Computed values

According to SCAN+rVV10, the (001) surface of NbMoSi [Pnma] (8.0 Å film) (remark: doubtful: it includes the strain energy of another functional's geometry) has a surface energy of 2.77 J m-2. At the r2SCAN meta-GGA level, Be at the Si position (Be_Si) in hexagonal WSi₂ (on 1 of 18 sublattice sites) shows an a of 4.601 angstrom, a c-axis length of 6.503 angstrom, an average of the 10 shortest interatomic distances from the doping site of 2.575 angstrom and a volumetric strain based on volume per atom of -0.694 %. At the r2SCAN meta-GGA level, a neutral Pt vacancy (V_Pt) (next to 3 Ni, 5 Pd and 4 Pt) in monoclinic Pt₄Pd₃Ni [C2/m, monoclinic] (32-atom supercell) shows a density of states N(E) averaged over approximately E_F ± 0.4 eV of 1.169 states/eV per atom, a spin polarization P close to the Fermi level of -19.00 %, a total magnetic moment per cell of 10.68 μB and a largest local spin magnetic moment μ_spin of 1.211 μB. According to DFT-LDA, In substituting for Sn (next to 3 Ge and 1 Sn) in Sn3Ge3Si2 [Pm] (1 in 12) has a density of states N(E) averaged over approximately E_F ± 0.4 eV of 0.145 states/eV per atom. At the MS0 level, La at the Sr position (La_Sr) in tetragonal Sr₃Ni₄Sb₄ [I4̄2m, tetragonal] (on 1 of 9 sublattice sites) (remark: doubtful: it includes the strain energy of another functional's geometry) shows an energy of substitution of -0.40 eV. At the HSE06 hybrid DFT level, I at the Br position (I_Br) in a sheet of C₃NH₅Br (16.7% I doping) (remark: doubtful: the cell isn't fully relaxed) shows an ionisation energy of 7.14 eV. At the r2SCAN meta-GGA level, the (110) surface of MgAu7Al2 [I4/mmm] (4.3 Å film) (remark: doubtful) shows a density of states N(E) averaged over approximately E_F ± 0.2 eV of 0.411 states/eV per atom. At the HSE06 hybrid DFT level, a neutral Ni vacancy (V_Ni) (4-fold site) in tetragonal SrNi₂Sb₂ [P4/nmm, tetragonal] (30-atom supercell) shows a density of states N(E) averaged over approximately E_F ± 0.4 eV of 0.446 states/eV per atom. At the r2SCAN meta-GGA level, a neutral native H interstitial (Hᵢ) in orthorhombic K₂HN₃C₃O₃ [Cmcm, orthorhombic] (24-atom supercell) shows a total magnetic moment per cell of 1 μB and a largest local spin magnetic moment μ_spin of 0.319 μB. At the GGA-PBEsol level, a neutral Mo vacancy (V_Mo) in tetragonal ordered Ta₃W₀.₅Mo₀.₅ [I4/mmm, tetragonal] (32-atom simulation cell, with respect to the elemental phases) shows an E_f of 3.21 eV. According to r2SCAN meta-GGA, Au at the Mg position (Au_Mg) in cubic MgTiF₆ [Fm3̄m, cubic] (on 1 of 8 sublattice sites) has a theoretical maximum gap around the Fermi energy of 1.431 eV and a theoretical occupied-unoccupied gap of 1.395 eV. According to GGA-PBEsol, a neutral Al-on-In antisite in InAl4P5 [I-4m2] (50-atom cell) has a theoretical maximum gap around the Fermi energy of 1.444 eV and a theoretical occupied-unoccupied gap of 1.444 eV. According to r2SCAN+rVV10, cubic Ti₂CrIr(110) [Fm3̄m, cubic] (4.3 Å slab) (remark: doubtful: it includes the strain energy of another functional's geometry) has a surface energy of 2.38 J m-2. At the DFT-LDA level, a two-dimensional structure of monoclinic ZrTaSn₂Se₈ [P2/m, monoclinic] (thickness of 2 layers) (remark: doubtful: the cells may differ in a second way, such as a distortion that only some of them made, so their differences needn't come from the stated change) shows a density of states N(E) averaged over approximately E_F ± 0.2 eV of 0.183 states/eV per atom. According to GGA-PBEsol, the (111) surface of Fr2PdBr6 [Fm-3m] (18.6 Å film) has a surface energy of 0.08 J m-2. According to GGA-PBEsol, a neutral F vacancy (V_F) in rhombohedral IrAlF₆ [R3̄, rhombohedral] (32-atom simulation cell, with respect to the elemental phases) has an E_f of 4.83 eV. At the GGA-PBEsol level, Si at the Al position (Si_Al) (site 3 of 5) in tetragonal Sr₂MgAl₇ [P4̄m2, tetragonal] (on 1 of 28 sublattice sites) shows a density of states N(E) averaged over approximately E_F ± 0.4 eV of 0.285 states/eV per atom. According to r2SCAN+rVV10, monoclinic CaZnAs(010) [C2/m, monoclinic] (4.2 Å slab) has an electron affinity χ of 2.79 eV. At the GGA-PBEsol level, Se at the P position (Se_P) (next to 3 Pd) in hexagonal La₂PtPdP₂ [P6̄m2, hexagonal] (on 1 of 8 sublattice sites) shows an energy of substitution of -0.04 eV. At the GGA-PBEsol level, a (101̄0)-oriented slab of Ni₂Zn₂Ge (about 14 Å thick, orientation given in the ordered crystal's axes, with platinum in place of the outermost nickel) shows a mean distance to the closest neighbouring atom of 2.392 angstrom, a vertical distance between the top and bottom atoms of 12.64 angstrom and a distance from a substituted site to the nearest host atom in the film of 2.376 angstrom. At the HSEsol level, the (110) surface of Sc3Zr [P4/mmm] (4.5 Å film) shows a density of states N(E) averaged over approximately E_F ± 0.2 eV of 1.154 states/eV per atom. According to rVV10, In2S3 [Pbam] has an average electron effective mass of 0.15 m_e. According to vdW-DF3-opt1, a (11-20) film of NbInS2 (about 8 Å thick) has a work function Φ of 4.26 eV. At the r2SCAN+D3(BJ) level, a neutral Al-on-As antisite (site 1 of 3) in Ga4Al2P3As3 [Pm] (24-atom cell, from the pure elements) (remark: doubtful: it includes the strain energy of another functional's geometry) shows an E_f of 3.83 eV. According to PET-OMat-S (machine-learned potential), monoclinic ordered In₀.₂₅Ga₀.₂₅Al₀.₅N [C2/m, monoclinic] has a cell volume per atom of 9.9 Å³/atom. According to WC, a (110) film of MgPtIn (about 11 Å thick, with Pb for the outermost In) has a density of states N(E) averaged over approximately E_F ± 0.2 eV of 0.479 states/eV per atom. According to GGA-PBEsol, monoclinic La₃Cu₂Zn₇(100) [C2/m, monoclinic] (13.2 Å slab) has a density of states N(E) averaged over approximately E_F ± 0.2 eV of 0.630 states/eV per atom. At the GGA-PBEsol level, Zr2PdAl3 [P63/mmc] shows a theoretical E_gap of 0.00 eV. At the HSE06 hybrid DFT level, orthorhombic Au₆Mg₅Cu₃ [Amm2, orthorhombic] shows a density of states N(E) averaged over approximately E_F ± 0.4 eV of 0.250 states/eV per atom. At the HSE06 hybrid DFT level, Ru at the Rh position (Ru_Rh) in cubic K₂NaRhF₆ [Fm3̄m, cubic] (on 1 of 4 sublattice sites) shows a theoretical occupied-unoccupied gap of 2.720 eV, a total magnetic moment per cell of 1 μB and a largest local spin magnetic moment μ_spin of 0.878 μB. At the HSE12s level, a neutral Pt-on-Si antisite (site 2 of 2) in LaThPt4Si4 [C2/m] (30-atom cell) shows a density of states N(E) averaged over approximately E_F ± 0.4 eV of 0.407 states/eV per atom. According to GGA-PBEsol, monoclinic Ca₂AlGeP [P2₁/m, monoclinic] has a G_H of 26.18 GPa, a polycrystalline Young's modulus (Hill) of 67.38 GPa and a VRH Poisson's ratio of 0.287.